First-principles data

tetragonal Hf-Ti-Ta-Pd compound HfTiTaPd (P4mm, No. 99), (110) surface plane, d_slab = 11.4 Å
functional: HISS
density of states within about 0.2 eV of the Fermi level: 0.688 states/eV per atom

Ca-Pd-Bi compound CaPdBi, (100)-oriented film, ~11 Å thick, indexed on the ordered crystal's axes, outermost Bi replaced by In
functional: PBEsol
density of states within about 0.2 eV of the Fermi level: 0.464 states/eV per atom

tetragonal Ti-Sn compound Ti3Sn (I4/mmm, No. 139)
functional: HSE06
density of states within about 0.2 eV of the Fermi level: 0.767 states/eV per atom
mean Fermi velocity: 3.020 10⁵ m/s

CaRh2GaGe (I4mm), (100) surface, 8.3 Å film
functional: HSE06
density of states within about 0.2 eV of the Fermi level: 0.396 states/eV per atom

CaNiSi2 (P63/mmc)
functional: PBEsol
density of states within about 0.2 eV of the Fermi level: 0.322 states/eV per atom
shear modulus (Hill average): 56.26 GPa
Young's modulus (Hill average): 139.5 GPa
elastic constant C11: 210.3 GPa
elastic constant C12: 98.03 GPa
elastic constant C13: 39.08 GPa

tetragonal calcium copper phosphide CaCu4P2 (P4_2/mnm, No. 136), (001) surface plane, d_slab = 9.4 Å
functional: BLYP
density of states within about 0.2 eV of the Fermi level: 0.174 states/eV per atom

orthorhombic Hf-Zr-Bi compound HfZrBi (Pnma, No. 62), (100) surface plane, d_slab = 11.2 Å
functional: r²SCAN+SOC
density of states within about 0.2 eV of the Fermi level: 0.836 states/eV per atom

cubic ordered SrMg0.5Zn0.5 (Fm-3m, No. 225), (110) surface plane, d_slab = 8.4 Å
functional: HSE06
remark: doubtful
density of states within about 0.2 eV of the Fermi level: 0.893 states/eV per atom

orthorhombic Ta2Si (ditantalum silicide) (Pnma, No. 62), (100) surface plane, d_slab = 10.1 Å
functional: PBEsol
density of states within about 0.2 eV of the Fermi level: 0.683 states/eV per atom

monoclinic nickel gallium sulfide Ni2GaS3 (Cc, No. 9), (010) surface plane, d_slab = 16.2 Å
functional: HISS
density of states within about 0.2 eV of the Fermi level: 0.160 states/eV per atom

Ru2Co2NiSi10, (110) film, about 9 Å thick (on the ordered crystal's own axes)
functional: LDA
density of states within about 0.2 eV of the Fermi level: 0.427 states/eV per atom

monoclinic Y3GeTe2 (C2/m, No. 12), (010) surface plane, d_slab = 6.3 Å
functional: r2SCAN
density of states within about 0.2 eV of the Fermi level: 0.460 states/eV per atom

orthorhombic Cu-In-Sn compound Cu2InSn (Pmmn, No. 59)
functional: rMS-RPBEl
density of states within about 0.2 eV of the Fermi level: 0.336 states/eV per atom

tetragonal strontium palladium copper germanide SrPdCuGe2 (I-4m2, No. 119), (100) surface plane, d_slab = 8.6 Å
functional: r2SCAN
density of states within about 0.2 eV of the Fermi level: 0.579 states/eV per atom

tetragonal ordered Hf0.5Ti0.5N (I4_1/amd, No. 141), (001) surface plane, d_slab = 4.4 Å
functional: r²SCAN+rVV10
density of states within about 0.2 eV of the Fermi level: 0.517 states/eV per atom

orthorhombic Pt-Au compound PtAu (Cmmm, No. 65), (100) surface plane, d_slab = 9.7 Å
functional: vdW-DF3-opt1
remark: doubtful
density of states within about 0.2 eV of the Fermi level: 0.772 states/eV per atom